First-principles data

DFT-r2SCAN run on NiTi2S4 (C2/m) finished: log moment slope with log volume = 5.16, hydrostatic bulk modulus = 79.1 GPa
DFT-r2SCAN run on Mn3Ni4Zn (R-3m) finished: resistivity times mean free path along worst axis = 11.6 ×10⁻¹⁶ Ω m², spin polarisation of current = 87 %
DFT-r2SCAN run on ordered Cu2In0.5Al0.5 (F-43m) finished: field gradient Vzz (Cu) = -7.15 ×10²¹ V/m², field gradient's asymmetry (Cu) = 0.00, quadrupole coupling size (Cu) = 38.0 MHz, highest NQR line (Cu) = 19.0 MHz, field gradient Vzz (In) = 0.00 ×10²¹ V/m², field gradient Vzz (Al) = 0.00 ×10²¹ V/m²
r2SCAN shifted to the HSE06 gap + SOC run on TlLaSnBr6 (P-31c) finished: refractive index at long wavelengths = 2.01, electronic permittivity = 4.02, refractive index at 589 nm = 2.09, birefringence at long wavelengths = 0.053, birefringence at 589 nm = 0.062, Abbe number = 16
DFT-r2SCAN run on Mg2TiPt3 (P4/mmm) finished: formation energy = -0.9 eV/atom
r2SCAN shifted to the HSE06 gap run on KScO2 (R-3m) finished: refractive index at 589 nm (across c) = 1.91, refractive index at 589 nm (along c) = 1.82
DFT-r2SCAN run on Tb2ReB6 (Pbam) finished: mean interband ε2 from 800 to 2500 nm = 18
r2SCAN+U run on Cs3V4O8(TeO3)2Cl (Pnnm) finished: electron mass (along c) = 3.4 m_e, electron mass (along a) = 34 m_e